formula  system  theory  remark  interatomic distance between the newly bonded O and C atoms in the product [Å]
amorphous SiO$_2$ slab carrying 4.1 F atoms per nm² of surface  etch step (*O)2SiF2 + CF3(g) → (*O)SiF2• + *OCF3 (CF3• breaking the Si-O back bond, from the O side), at a site with one Si that starts bonded to F at 1.56, F at 1.58, O at 1.60 and O at 1.61 Å, whose 1.61 Å bond breaks, 1.45 nm² cell  r2SCAN+rVV10  one patch of a glass that a learned potential made; one site of one small amorphous model; the surface is metastable, as it has a lower form  1.37